DFT results

| Compound | Space group | Case | Theory | Remark | Result |
|---|---|---|---|---|---|
| atomic F adsorbed on Mo(110) precovered with 14.3 Si per nm² | - | 1.12 nm² cell | rev-vdW-DF2 | - | net Bader charge on the adsorbate -0.88 e; work function change on adsorption 0.03 eV; highest harmonic wavenumber of the adsorbate 607 cm-1 |
| monoclinic (P21/c) Hf0.5Zr0.5O2 with Sc on 6.25% of the cation sites and W on 3.12% of the cation sites | - | stress-free, one quasi-random Zr15Hf14Sc2WO64 cell | r2SCAN+rVV10 | - | mean static permittivity (at fixed strain) 19.0; lowest principal static permittivity (at fixed strain) 15.4; middle principal static permittivity (at fixed strain) 19.9; highest principal static permittivity (at fixed strain) 21.8 |
| SiHF3 adsorbed on the NiSi (010) facet terminated by nickel and silicon (b axis shortest, c axis longest) | - | - | rev-vdW-DF2 | some starts fell apart, so it may be short-lived | shortest bond from adsorbate Si to surface Ni 2.24 Å; shortest bond from adsorbate H to surface Ni 1.54 Å; longest F-Si bond length within the adsorbate 1.62 Å; Si-H bond length within the adsorbate 1.79 Å |
| beta-gallia | - | nickel at the gallium position, charge -1, spin 1, on the Ga site with 6 O at a mean 2.00 Å, about Cs symmetry, nucleus: Ga with 6 O at 1.90 to 2.12 Å, 3.02 Å from the atom with the most spin, mean of 2 alike | r2SCAN on HSE06 geometries | - | quadrupole coupling eQVzz/h of ⁶⁹Ga -7.49 MHz; net spin on the atom (in its Voronoi cell) 0.000 electrons |
| polar orthorhombic Hf0.5Zr0.5O2 (space group 29) with cation-site Sc at 6.25% and compensating O vacancies on 1.56% of the O sublattice | - | (111) film, 0% epitaxial strain, one Hf15Zr15Sc2O63 SQS supercell | DFT-LDA | not checked against measurements | mean static permittivity (at fixed strain) 22.7; static permittivity normal to the film (at fixed strain) 22.4; mean optical permittivity 5.28; static permittivity along the long axis a (at fixed strain) 19.9; static permittivity along b (at fixed strain) 24.2; static permittivity along the polar axis c (at fixed strain) 23.9 |
| the gas-phase reaction SiHMe(OEt)2 → Si(OEt)2 + CH4 | - | - | r2SCAN-D4//PBE0-D3(BJ) | - | reaction enthalpy at 298 K 139.0 kJ/mol |
| a free-standing (201) film of 3 cation layers cut from antipolar orthorhombic (Pbca) ZrO2 | - | indexed on a 10.1 × 5.3 × 5.1 Å cell, bare | r2SCAN+rVV10 | not checked against measurements | energy of the crystal that it was cut from relative to the bulk monoclinic (P21/c) phase 21.0 meV per cation |
| gas-phase reaction cyclo[C(CH(CH3)2)CH2CH2C(CH3)CHCH] → cyclo[C(CH3)CH2CH2C(CHCH3)CHCH] + CH3 | - | - | a collision-limit estimate on ωB97M-V//PBE0-D3(BJ) with Lindemann falloff | not checked against measurements | log10 of an upper bound on the rate constant in s⁻¹ (300 °C, in 100 Pa of N2) -6.5 |
| one helium atom on suspended defect-free monolayer 1H-WSe2 | - | - | RPBE-D3(0) on r2SCAN+rVV10 geometries | r2SCAN+rVV10 missed its lab check on the few such cases measured; the top may be in a higher spin state; partly strain, at r2SCAN+rVV10's lattice constant | energy relative to the free gas (at the transition state for passing through) 5.10 eV; barrier to pass through the sheet from its physisorption well 5.14 eV; barrier from its well within the opening to the highest point of its way through 0.19 eV |
| 3C-SiC crystal (F-43m) with 1.8×10²¹ tin atoms per cubic centimeter incorporated on 3.7% of its carbon sites | - | periodic dopants in the neutral charge state, lattice vectors of the r2SCAN-relaxed undoped host, spin-orbit effects omitted | TASK on r2SCAN geometries | not checked against measurements; the valence band edge is ill-defined | computed mean energy of the lowest impurity band in the gap (above the valence band edge) 0.41 eV; computed bottom of the lowest impurity band in the gap (above the valence band edge) -0.14 eV; computed top of the lowest impurity band in the gap (above the valence band edge) 1.58 eV; filling of the lowest impurity band in the gap 100 %; share on Sn of the lowest impurity band in the gap 36 %; share on Sn's neighbors of the lowest impurity band in the gap 23 % |
| amorphous In-Ga-Zn oxide (In:Ga:Zn = 4:1:1) | - | Ga atom (bonded to 4 O; 2.45 Å from the defect) at interstitial H (charge -1; as a hydroxyl; nearest metals Zn at 2.3 Å, Ga at 2.5 Å, In at 2.5 Å, Zn at 2.7 Å and Ga at 2.8 Å) | HSE06 on r2SCAN geometries | such values missed their lab check; a learned potential made the glass; it may ionize in a larger cell; metals trap two of the electrons, and in HSE06 such forms are almost never as stable as charge +1; the sign means little, as η is near 1 | quadrupole coupling C_Q of ⁷¹Ga -14.8 MHz |
| tetragonal (P42/nmc) ZrO2 with Lu on 12.5% of the cation sites and compensating vacancies on 3.12% of the O sites | - | stress-free, one quasi-random Zr28Lu4O62 cell | r2SCAN meta-GGA | not checked against measurements | shortest edge of the pseudocubic cell 5.119 Å; middle edge of the pseudocubic cell 5.122 Å; longest edge of the pseudocubic cell 5.173 Å |
| HCl on the (111) surface of iridium precovered with 5.8 oxygen atoms per nm² | - | supercell area of 1.03 nm² | RPBE//rev-vdW-DF2 | the same calculation in rev-vdW-DF2 missed its lab check on clean surfaces; an adsorbed state may be short-lived | adsorption energy (negative if bound) 0.09 eV; change in adsorption energy from the clean surface (positive if weaker) -0.13 eV |
| CH3 adsorbed on Al/Ni-terminated NiAl(110) precovered with 5.3 CH3 per nm² | - | supercell area of 0.94 nm² | r2SCAN+rVV10//rev-vdW-DF2 | the same calculation in rev-vdW-DF2 missed its lab check on clean surfaces | adsorption energy (negative if bound) -1.75 eV; change in adsorption energy from the clean surface (positive if weaker) -0.06 eV |
| the aqueous cleavage of the Si-O bond of Si(NH2)3-OSiH3 (a cluster model of silicon oxynitride) by water | - | 3 further explicit waters, in pure water, associative path | ωB97M-V/C-PCM//B3LYP-D4 | this method missed its lab check; in ωB97M-V/SMD it lies below a neighboring minimum, so is no barrier from that side | Gibbs energy of the second transition state relative to the separated reactants (2 H transfers, 25 °C) 74.2 kJ/mol |
| ZrO2 with the monoclinic P21/c structure and 12.5% cationic substitution by Sn | - | 0 GPa, Zr28Sn4O64 quasirandom supercell, single configuration | r2SCAN+rVV10 | - | mean Bader charge of Sn 2.60 e; mean Bader charge of Zr 2.69 e; mean Bader charge of O -1.34 e |
| SnO2 (P42/mnm) with P on 6.25% of the Sn sites (1.7×10²¹ cm⁻³) | - | periodic array of neutral dopants, at the undoped r2SCAN lattice, no spin-orbit coupling | HSE06 on r2SCAN geometries | this method missed its lab check; the Fermi level is uncertain | Fermi level above the valence band edge 3.912 eV; rise of the absorption edge 1.321 eV |
| MFM capacitor at V = 0 (film: Pca21 Hf0.5Zr0.5O2 (001), both electrodes: Mo (110)) | - | 8 cation planes thick, ordered alloy, bcc Mo strained to fit the film, abrupt single-domain model, polarization counted from cubic fluorite, with La in place of all the outermost cations and 1/2 O removed for each outermost cation at its top interface, polarized away from the top interface, at the interface that the polarization points toward | r2SCAN+rVV10 | not checked against measurements; the film reconstructed here | areal density of contacts from the film's Hf to the electrode's Mo 13.9 per nm²; shortest length of contacts from the film's Hf to the electrode's Mo 2.81 Å; mean length of contacts from the film's Hf to the electrode's Mo 3.27 Å |
| amorphous phase of HfAl2O5 | - | reaction Al-O + NH3 → Al-NH2 + H-O of one molecule with one Al-O bond, one scissile bond of 1.8 Å selected for a low-lying transition state, with 4 O around the target Al and 3 Al around the leaving O, whose other bonds are at 120° and 131° to it | r2SCAN+rVV10 | barely checked against measurements; a learned potential made the glass; other bonds change too; probably about 0.2 eV too low, to judge by coupled cluster on molecules; the search is unsure in glasses with a metal; includes the molecule's move from another atom, where it may react more easily | activation barrier (from the molecule's lowest state beside the bond) 0.32 eV |
| SiMe3(NMe2) adsorbed on bare MgO(100) | - | undissociated, 0.71 molecules/nm² | HSE06-D3//r2SCAN+rVV10 | not checked against measurements | adsorption energy (negative if bound) -1.14 eV |
| cubic dysprosium(III) oxide | Ia-3 | aluminum at the dysprosium position, at the 8a Wyckoff position, CN = 6 (O), d_avg = 2.28 Å, Δμi = 0 for all exchanged species, referenced to the pure elements | rev-vdW-DF2 with HSE06 band edges | the guest's 4f shell is frozen; not checked against measurements | formation energy with Fermi level in mid gap 2.36 eV; most stable charge with Fermi level in mid gap 0.00 e |
| O interstitial in low-density amorphous InGaZnO4 (4.75 g/cm³) | - | at a site where it rests at charge 0 as a peroxide ion, with O bonded to Ga at 1.86 Å, and O bonded to Zn at 1.97 Å, In at 2.14 Å, Fermi level at the conduction band minimum, against ½O2 | DD-PBE0 | a learned potential made the glass; not checked against measurements, and a related check on crystals missed; one site in one model | formation energy (charge 0) 0.90 eV; formation energy (charge -2) -2.19 eV |
| gas-phase dissociative ionization e⁻ + AlMe2(NHtBu) → AlMe(NHtBu)⁺ + CH3 + 2 e⁻ | - | - | B2GP-PLYP-D3(BJ)//ωB97X-D3(BJ) | not checked against measurements | thermochemical threshold energy at 0 K 9.32 eV |
| gas-phase ion-pair formation e⁻ + HfCp2(NH2)2 → HfCp2(NH2)⁺ + NH2⁻ + e⁻ | - | - | PBE0-D3(BJ)//ωB97X-D3(BJ) | not checked against measurements | thermochemical threshold energy at 0 K 8.33 eV |